First-principles data

| Formula | System | Theory | Remark | Result |
|---|---|---|---|---|
| Mn-doped layered hexagonal ZnO (25% of cation sites, layers held flat) | zero pressure, one Zn$_{36}$Mn$_{12}$O$_{48}$ SQS | r2SCAN+rVV10 | - | volume per cation 23.05 Å3; c/a ratio 1.285; net cell spin moment with initial moments aligned parallel 59.5 μB |
| layered hexagonal Al$_{0.75}$Sc$_{0.25}$N with its layers held flat and As on 8.33% of the anion sites | zero pressure, one Al$_{36}$Sc$_{12}$N$_{44}$As$_4$ SQS | r2SCAN+rVV10 | - | volume per cation 22.91 Å3; c/a ratio 1.288 |
| layered hexagonal GaN with its layers held flat and P on 4.17% of the anion sites | relaxed lattice, Ga$_{48}$P$_2$N$_{46}$ simulation cell | r2SCAN+rVV10 | - | volume per cation 23.00 Å3; c/a ratio 1.452 |
| zinc blende Al$_{0.75}$Sc$_{0.25}$N with P on 4.17% of the anion sites | zero pressure, one Al$_{36}$Sc$_{12}$P$_2$N$_{46}$ SQS | r2SCAN+rVV10 | - | volume per cation 23.28 Å3 |
| polar orthorhombic (Pca21) ZrO2 with Sn on 6.25% of the cation sites | (001) film at 0% biaxial strain, one quasi-random Zr30Sn2O64 cell, uniform polarization reversal through the tetragonal structure | r2SCAN+rVV10 | - | cell volume per cation at the saddle point 33.99 Å3; calculated band gap (at the transition state) 4.5 eV |
| La-doped polar orthorhombic HfO$_2$ (Pca2₁) with La on 6.25% of cation sites and charge-compensating vacancies on 1.56% of O sites | film orientation (111), biaxial strain 0%, one Hf$_{30}$La$_2$O$_{63}$ SQS, switching path: uniform, via tetragonal | r2SCAN+rVV10 | the tetragonal structure is distorted | cell volume per cation at the saddle point 33.93 Å3; calculated band gap (at the transition state) 4.7 eV |
| antipolar orthorhombic (Pbca) Hf0.5Zr0.5O2 with Zn on 3.12% of the cation sites and compensating vacancies on 1.56% of the O sites | clamped to the polar phase's (001) plane at -2% biaxial strain, in its own lowest orientation, one quasi-random Zr16Hf15ZnO63 cell | r2SCAN+rVV10 | - | volume per cation 33.26 Å3; in-plane film stress, averaged over the two in-plane directions (tensile > 0) -0.2 GPa |
| Y-doped wurtzite AlN with Y on 33.3% of cation sites | (0001) film, in-plane biaxial strain -3%, a single quasi-random Al$_{32}$Y$_{16}$N$_{48}$ configuration, best (lowest) unconstrained path found for reversing P in 48 f.u. | r2SCAN+rVV10 | - | cell volume per cation at the saddle point 24.98 Å3; saddle-point c/a ratio 1.688; calculated band gap (at the transition state) 3.1 eV |
| Zn-doped polar orthorhombic ZrO$_2$ (Pca2₁) with Zn on 3.12% of cation sites and charge-compensating vacancies on 1.56% of O sites | film orientation (111), biaxial strain -2%, one Zr$_{31}$ZnO$_{63}$ SQS, switching path: uniform, via tetragonal | r2SCAN+rVV10 | - | cell volume per cation at the saddle point 33.50 Å3; calculated band gap (at the transition state) 3.9 eV |
| lithium- and gallium-codoped wurtzite ZnO, with 16.7% and 16.7% of cation sites occupied, respectively | 0 GPa, one Zn$_{32}$Li$_8$Ga$_8$O$_{48}$ quasirandom supercell, spatially uniform +P to −P switching through P6_3/mmc | r2SCAN+rVV10 | - | cell volume per cation at the saddle point 21.85 Å3; saddle-point c/a ratio 1.290; calculated band gap (at the transition state) 1.0 eV |
| strontium- and tin-codoped wurtzite AlN, with 8.33% and 8.33% of cation sites occupied, respectively | 0 GPa, one Al$_{40}$Sr$_4$Sn$_4$N$_{48}$ quasirandom supercell, spatially uniform +P to −P switching through P6_3/mmc | r2SCAN+rVV10 | - | cell volume per cation at the saddle point 21.80 Å3; saddle-point c/a ratio 1.287; calculated band gap (at the transition state) 2.1 eV |
| polar orthorhombic (Pca21) HfO2 with Sc on 6.25% of the cation sites and V on 6.25% of the cation sites | stress-free, one quasi-random Hf28Sc2V2O64 cell, uniform polarization reversal with oxygen crossing the cation planes, through Pbcm | r2SCAN+rVV10 | - | cell volume per cation at the saddle point 31.96 Å3; calculated band gap (at the transition state) 2.1 eV |
| strontium- and hafnium-codoped wurtzite AlN, with 12.5% and 12.5% of cation sites occupied, respectively | zero stress, single Al$_{36}$Sr$_6$Hf$_6$N$_{48}$ SQS, lowest-energy unconstrained switching path found, 48 f.u. reversed | r2SCAN+rVV10 | - | cell volume per cation at the saddle point 24.40 Å3; saddle-point c/a ratio 1.631; calculated band gap (at the transition state) 2.1 eV |
| Pca21-phase HfO$_2$ with strontium on 3.12% of its cation sites, 1.56% of its O sites vacant to compensate and a further 1.56% vacant without compensation | 0 GPa, one Hf$_{31}$SrO$_{62}$ quasirandom supercell, spatially uniform +P to −P switching, cross-plane oxygen motion through Pbcm | r2SCAN+rVV10 | - | cell volume per cation at the saddle point 32.44 Å3; calculated band gap (at the transition state) 1.7 eV |
| polar orthorhombic (Pca21) HfO2 with N on 3.12% of the anion sites and compensating vacancies on 1.56% of the O sites | clamped to the polar phase's (001) plane at 0% biaxial strain, in its own lowest orientation, Hf32O61N2 cell | r2SCAN+rVV10 | - | volume per cation 33.21 Å3; in-plane film stress, averaged over the two in-plane directions (tensile > 0) 0.0 GPa |
| wurtzite GaN with Ca on 16.7% of the cation sites and Zr on 16.7% of the cation sites | (0001) film at +2% biaxial strain, one quasi-random Ga32Ca8Zr8N48 cell, lowest unconstrained path found for polarization reversal in 48 formula units | r2SCAN+rVV10 | - | cell volume per cation at the saddle point 26.53 Å3; saddle-point c/a ratio 1.528; calculated band gap (at the transition state) 1.6 eV |
| polar Pca2₁ HfO$_2$ with cation-site fractions of 6.25% Y and 6.25% Ta | (001) film, -2% biaxial strain, Hf$_{28}$Y$_2$Ta$_2$O$_{64}$ SQS cell, homogeneous polarization switching with polar and spacer layers interchanged | r2SCAN+rVV10 | - | cell volume per cation at the saddle point 32.40 Å3; calculated band gap (at the transition state) 4.3 eV |
| tetragonal (P42/nmc) HfO$_2$ with La on 12.5% of the cation sites and compensating vacancies on 3.12% of the O sites, the dopants filling adjacent cation planes in turn normal to the polar phase's a axis | relaxed lattice, Hf$_{28}$La$_4$O$_{62}$ simulation cell | r2SCAN+rVV10 | the tetragonal cell is distorted, and is tetragonal only on average | volume per cation 34.22 Å3 |
| Ca-doped polar orthorhombic ZrO$_2$ (Pca2₁) with Ca on 6.25% of cation sites and charge-compensating vacancies on 3.12% of O sites | (001)-oriented film at 0% biaxial strain, single Zr$_{30}$Ca$_2$O$_{62}$ special quasirandom structure | r2SCAN+rVV10 | the polar phase is strongly distorted | volume per cation 34.12 Å3; average polar anion displacement relative to the fluorite structure 0.180 Å; in-plane film stress, averaged over the two in-plane directions (tensile > 0) 0.0 GPa |